Crystal, Symmetry, Case, Theory, Remark, Result, measured
Sr3Zn3Al, "P-1, triclinic", -, rev-vdW-DF2, -, D(E) averaged from about 0.4 eV below to about 0.4 eV above E_F 0.711 states/eV per atom, -
Pd2CuSn, "P4/mmm, tetragonal", "neutral Va(Pd) (next to 4 Cu, 4 Pd and 4 Sn), pure-element reservoirs, 32-atom supercell", MS0, doubtful: it includes the strain energy of another functional's geometry, formation energy E_f 1.4 eV, -
Sr2FeNiO6, Fm-3m, "neutral Fe vacancy, 40-atom cell", r²SCAN, -, D(E) averaged from about 0.4 eV below to about 0.4 eV above E_F 0.491 states/eV per atom; electron spin polarization in an energy window around E_F -50.67 %; largest on-site spin moment 2.820 μ_B, -
MoPO5, "P4/n, tetragonal", -, r²SCAN, -, cell length a 6.207 angstrom; c-axis lattice parameter 4.233 angstrom, "a = 6.177, c = 4.293 Å"
CuBSSe, "I212121, orthorhombic", "P(S), on 1 of 8 sublattice sites", GGA-PBEsol, "doubtful: the moment doesn't fit the electron count, so bands are partly filled on this k-mesh", net spin magnetic moment per cell 0.868 μ_B; largest on-site spin moment 0.121 μ_B, -
Al3B2P4As, Cm, "(010) surface, 5.3 Å film", PBEsol+D3(BJ), doubtful: it includes the strain energy of another functional's geometry, surface energy per unit area 1.3 J/m², -
In5PAs3Sb, C2, "S substituting for As (site 2 of 3), 1 in 9", r²SCAN+SOC, doubtful: it includes the strain energy of another functional's geometry, energy of substitution 0.2 eV, -
SnGe11, Pm, "P substituting for Ge (site 1 of 11), 1 in 44", optB86b-vdW, doubtful, D(E) averaged from about 0.4 eV below to about 0.4 eV above E_F 0.111 states/eV per atom, -